{"compound": "Co (cobalt)", "space_group": "P63/mmc", "system": "carbon atoms inserted at random interstitial positions, concentration of 12.0 per 100 lattice sites, magnetic moments initialized parallel, no lattice vibrations, isotropic average", "method": "PBEsol + Kubo-Greenwood", "remark": "not checked against measurements; functionals differ widely on it", "residual resistivity of one spin channel alone (spin parallel to the starting moments) [μΩ cm]": 75, "residual resistivity of one spin channel alone (spin antiparallel to the starting moments) [μΩ cm]": 120}